Simulation summary

Compound	Space group	Case	Functional	Result
ordered Sn0.5Ge0.25Si0.25	C2	-	DFT (PBE)	a 6.141 Å; b-axis length 6.136 Å; unit-cell parameter c 6.148 Å; D_calc 4.847 g/cm³; average nearest-neighbor distance 2.651 Å; mean Si–neighbor distance (4 nearest neighbors) 2.642 Å
Si3Ge2Sn	P3m1	lead on the tin site (Pb_Sn) (next to 3 Ge and 1 Si), with 16.7% lead	DFT (PBEsol)	a 4.033 Å; unit-cell parameter c 19.82 Å; ⟨d⟩ from the doped site to its 4 NNs 2.614 Å; per-atom volume change ΔV/V0 0.458 %
Zr3Tl	Pm-3n	bismuth on the thallium site (Bi_Tl), substitution level 1/8	DFT (PBEsol)	a 5.591 Å; ⟨d⟩ from the doped site to its 12 NNs 3.133 Å; per-atom volume change ΔV/V0 0.342 %
In2GaAlN4	Cm	-	DFT (PBEsol)	a 12.37 Å; b-axis length 3.331 Å; unit-cell parameter c 5.768 Å; D_calc 6.038 g/cm³; average nearest-neighbor distance 1.965 Å; β (conventional cell) 117.8 °